Computed values

Crystal & Symmetry & Functional & Result \\
\hline
ScCuSn & P63mc & DFT-r2SCAN & average imaginary part of the interband relative permittivity (800–2500 nm) 14 \\
hexagonal Cu$_{6}$AuZn & No. 187 & DFT-r2SCAN & mean Bader basin volume V$_{Bader}$ of Cu 11.7 Å³; mean Bader basin volume V$_{Bader}$ of Au 17.8 Å³; mean Bader basin volume V$_{Bader}$ of Zn 12.3 Å³ \\